Simulation summary

uncovered (110) face of molybdenum, Cl atom (bonded to 3 Mo of the surface) of reacted WOCl4 (split into Cl3OW (on Mo) and Cl (on Mo)), coverage = 0.89/nm2 / r2SCAN ΔSCF on r2SCAN+rVV10 geometries (remark: not checked against measurements; other products may be lower) / Cl 2p3/2 BE shift (after adding the work function of the surface without adsorbates, reference: Cl attached to W in WOCl4 vapor) -2.02 eV / Cl 2p3/2 BE shift, initial-state part (adsorbate-free surface WF added, reference: Cl bonded to W in gas-phase WOCl4) 0.56 eV / Cl 2p3/2 BE shift due to final-state effects, referenced to Cl bound to W in WOCl4 vapor (WF of the adsorbate-free surface added to the BE) -2.58 eV
InP, magnesium substitutional on indium neighboring an oxygen substitutional on phosphorus (Mg_In–O_P), defect charge 0, point group C3v / RPBE at r2SCAN's lattice / Mg–O bond length at the defect (64-site supercell, single k-point) 2.102 Å
amorphous In-Ga-Zn oxide (In:Ga:Zn = 1:3:6), Ga atom (neighbours O at 1.83, 1.85, 1.87 and 1.97 Å; nearest metal In at 3.00 Å; 5.9 Å from the defect) at an O vacancy holding one H (charge 0; as H on metal; the missing O was bonded to 4 Zn; nearest metals Zn at 1.8 Å, Zn at 2.2 Å, Zn at 2.8 Å, Zn at 2.9 Å and In at 3.4 Å) / LAK on r2SCAN geometries (remark: not checked against measurements; a learned potential made the glass; it may ionize in a larger cell; the isotropic part lacks core polarization; this form is never the stable one in HSE06) / ⁶⁹Ga Fermi-contact hyperfine constant 68.5 MHz / smallest-magnitude principal value of the ⁶⁹Ga hyperfine tensor 65.8 MHz / ⁶⁹Ga HFC tensor principal value of intermediate magnitude 66.1 MHz / largest-magnitude principal component of the gallium-69 hyperfine interaction 73.6 MHz
third transition state in the aqueous oxidation of the Si-H bond of Si(SiH3)2(OH)-H (a cluster model of silicon) by peracetic acid with HF, 3 further explicit waters, etchant at 1 mol/L, its parts already together, multistep oxidation; at this point: H-O forms, Si-H breaks, O-O breaks and 3 H transfers / ωB97M-V/SMD//B3LYP-D4 / bond order (Wiberg) of the Si–H linkage to the departing fragment 0.59 / central Si atomic charge (IAO) 0.79 e / partial charge on the leaving hydrogen from intrinsic atomic orbital analysis -0.16 e